{"compound": "tetragonal Cd2STe", "space_group": "#115", "system": "biaxially strained by +0.75% in the (001) plane", "method": "DFT (PBEsol)", "unit-cell parameter a [Å]": 4.402, "cell parameter along the c axis [Å]": 6.073, "density [g cm⁻³]": 5.424, "mean nearest-neighbor separation [Å]": 2.626, "min. S–1NN distance [Å]": 2.573, "maximum first-shell bond length around sulfur [Å]": 2.573}
{"compound": "orthorhombic PtCu", "space_group": "#59", "experiment": "PtCu (rhombohedral mineral, R-3m): density 15.63 g/cm³ (calculated from X-ray cell)", "method": "DFT (PBEsol)", "unit-cell parameter a [Å]": 2.688, "lattice constant b [Å]": 3.761, "cell parameter along the c axis [Å]": 5.292, "density [g cm⁻³]": 16.06, "mean nearest-neighbor separation [Å]": 2.558}
{"compound": "trigonal GaBP2", "space_group": "#156", "system": "biaxially strained by -1% in the (0001) plane", "method": "DFT (PBEsol)", "unit-cell parameter a [Å]": 3.452, "cell parameter along the c axis [Å]": 5.924, "density [g cm⁻³]": 3.870, "mean nearest-neighbor separation [Å]": 2.066, "min. Ga–1NN distance [Å]": 2.238, "maximum first-shell bond length around gallium [Å]": 2.330}
{"compound": "AlB2-type zirconium boride", "system": "biaxially strained by -2.4% in the (11-20) plane", "experiment": "unstrained ZrB2 (P6/mmm): density 6.2 g/cm³; unstrained ZrB2 (hexagonal, P6/mmm): a = 3.156, c = 3.537 Å", "method": "DFT (PBEsol)", "unit-cell parameter a [Å]": 3.105, "cell parameter along the c axis [Å]": 3.422, "density [g cm⁻³]": 6.455, "mean nearest-neighbor separation [Å]": 2.006, "min. B–1NN distance [Å]": 1.775, "maximum first-shell bond length around boron [Å]": 1.823}